With PBEsol with spin–orbit coupling, we obtain for B1 LaTe a superconducting critical temperature T$_c$ at μ* = 0.10 of 0.38 K and a superconducting critical temperature T$_c$ at μ* = 0.16 of 0.00 K.